Simulation summary

LAK gives hexagonal CaNaP [P-62m, #189] an average volume per atom of 22.4 Å3/atom.
r2SCAN meta-GGA predicts that tetragonal N4Y5 [I4/m, #87] has an average volume per atom of 16.6 Å3/atom.